Simulation summary

a single Pt adatom on single-layer WS₂ with its in-plane lattice constant expanded by 1.5% in both directions was studied in r2SCAN+rVV10, where its nearest-neighbor S distance at the lowest-energy site equals 2.30 Å, its elevation above the unadsorbed surface's outermost atom at the energetically lowest site equals 1.20 Å, its Bader charge in the most favourable adsorption site equals 0.05 e and its Hirshfeld spin moment (absolute value) of the adsorbed atom at its global-minimum adsorption site equals 0.00 μ_B.